DFT results

RPBE run on PtS₈Sn₂Zr, sheet finished: electron affinity = 5.2 eV